Computed values

crystal; case; functional; remark; result
bare (001) face of TiSi2 in the C54 structure (Strukturbericht notation); "reaction C6H6N* + H2O → aniline + OH* at a full inhibitor layer of aniline (bound by aniline → C6H6N* + H*; 4.5 per nm²), slab cell with a surface area of 1.57 nm²"; r2SCAN+rVV10; "this method missed its lab check on layers' densities and losses; the slab has a lower form"; "reaction energy (from the separated reactants to the adsorbed products) -0.85 eV; reaction energy (from the separated reactants to the separated products) 0.77 eV; desorption energy of the gaseous product 1.63 eV"
clean (0001) facet of Ru; "H2O adsorbed on a full inhibitor layer of benzenethiol (bound by PhSH → C6H5S* + ½ H2; 1.9 per nm²), slab cell with a surface area of 1.57 nm²"; r2SCAN+rVV10; -; "shortest distance from the molecule's H to the surface's S 2.34 Å; net Bader charge of the adsorbed molecule -0.03 e"
pristine (100) surface of TiN; "reaction [C6H6N]* + Cu(dmap)2 → dmap* + [C6H6N]Cu(dmap) (Cu(dmap)2 = bis(1-dimethylamino-2-propoxo)copper) at a full inhibitor layer of aniline (bound by aniline → C6H6N* + ½ H2; 4.5 per nm²), cell footprint 1.78 nm², gas pressure set to 10 Pa"; transition-state theory on optB88-vdW//r2SCAN+rVV10; "not checked against measurements; from a constrained structure, not a true saddle; its electronic state is in doubt; the final products' energy is unknown; with estimated vibrations"; "log10 of the net rate per site in s⁻¹, ignoring competing reactions (150 °C) -56.0; log10 of the net rate per site in s⁻¹, ignoring competing reactions (250 °C) -45.9; log10 of the net rate per site in s⁻¹, ignoring competing reactions (350 °C) -39.0"
methylated amorphous SiO2 (a model of SiOCH), with 2.8 Si-CH3 and 1.4 OH per nm²; reaction O-H* + Ru(EtCp)(dmpd) → O-Ru(dmpd)* + EtCpH (Ru(EtCp)(dmpd) = (2,4-dimethylpentadienyl)(ethylcyclopentadienyl)ruthenium), 1.45 nm² cell, gas at 10 Pa; transition-state theory on HSE06-D3(BJ)//r2SCAN+rVV10; "r2SCAN+rVV10 missed its lab check on sticking probabilities; one patch of a glass that a learned potential made; the slab may have a lower form"; log10 of the rate constant of the reaction from the adsorbed state in s⁻¹ (250 °C) -6.3
Ge(100)-(2×1) with H-Ge-Ge-H dimers versus OH-terminated amorphous SiO2 (4.1 groups/nm²); initial uptake of SnCl4 with no inhibitor, precursor partial pressure 10 Pa; transition-state theory on optB88-vdW//r2SCAN+rVV10 (no better than guessing on published processes); "r2SCAN+rVV10 missed its lab check on sticking probabilities; first steps on ideal surfaces, not a film's selectivity; one patch of a glass that a learned potential made; the limits are for a further step that takes 1 s or no time; the slab has a lower form; this approach missed its lab check on selectivity; uptake on H-terminated Ge is rough; uptake on SiO2 may be too low"; "lower limit of log10 of the uptake rate on H-terminated Ge over that on SiO2 (250 °C) -3.5; lower limit of log10 of the uptake rate on H-terminated Ge over that on SiO2 (400 °C) -2.4; upper limit of log10 of the uptake rate on H-terminated Ge over that on SiO2 (250 °C) -1.9; upper limit of log10 of the uptake rate on H-terminated Ge over that on SiO2 (400 °C) -1.3"
Cu2O(100) with 5.6 bridging OH per nm² (a model of copper's native oxide), carrying the product of Ru(chd)(CO)3 → Ru(chd)(CO)2* + CO; H2 adsorbed, slab cell with a surface area of 1.43 nm²; r2SCAN+rVV10; not checked against measurements; molecular adsorption energy (negative if bound) -0.11 eV
unpassivated (010)-oriented NiSi (Pnma axes, with b the smallest lattice constant); reaction Mo(CO)6 → Mo(CO)5* + CO*, slab cell with a surface area of 1.13 nm²; RPBE//r2SCAN+rVV10; "r2SCAN+rVV10 missed its lab check on barriers; a lower path may exist; the slab has a lower form"; "activation barrier (from the adsorbed state) 0.14 eV; transition-state energy (relative to the separated reactants) 0.92 eV"
HfO2 (amorphous, bare surface); "tricarbonyl(trimethylenemethane)ruthenium adsorbed on a full inhibitor layer of aniline (bound by aniline → C6H6N* + H*; 1.7 per nm²), less one molecule per cell,, cell footprint 1.19 nm², gas pressure set to 10 Pa"; transition-state theory on rev-vdW-DF2//r2SCAN+rVV10; "not checked against measurements; one patch of a glass that a learned potential made; the reference layer relaxed to a lower form; with estimated vibrations"; log10 of the equilibrium fractional coverage by the intact molecule, ignoring reactions (250 °C) -6.0